Q: What does PBEsol give for I_Se (next to 3 In) in In4SnSe8 (R3m) (on 1 of 16 sublattice sites)?
A: The substitution energy is -0.48 eV.